Computed values

According to rMGGAC, the (11-20) surface of FrCrSe2 (R3m) (7.7 Å film) (remark: doubtful) has a magnetization M of 0.00 Bohr magnetons per atom.

According to hybrid DFT (HSE06), As-site Te (site 2 of 2) in ordered InAs0.75Sb0.25 (No. 115) (1 in 12) has a calculated occupied-unoccupied gap of 0.000 eV.